Calculated properties

r²SCAN gives Al4Zr2C5 (R-3m) (+0.5% uniaxial strain along [1-100]) a calculated bandgap of 0.00 eV. GGA-PBEsol predicts that FeCo2Ni9 (P4/mmm) has a calculated bandgap of 0.00 eV. LDA predicts that TiMoInC (P63mc) has a calculated bandgap of 0.00 eV. PBEsol+DMFT gives Ti3VAl2N2 (P-3m1) (P-3m1 atomic arrangement with 0% mixed pairs) a calculated bandgap of 0.00 eV.